Computed values

formula, symmetry, system, theory, remark, shortest F–F distance [angstrom], shortest F–Ir distance [angstrom], shortest Ir–Ir distance [angstrom]
Ir, "Fm-3m, no. 225", "randomly distributed substitutional F on Ir sites, 12.0 defects per 100 lattice sites", PBEsol, the lattice partly rebuilt itself on relaxing, 2.13, 1.96, 2.38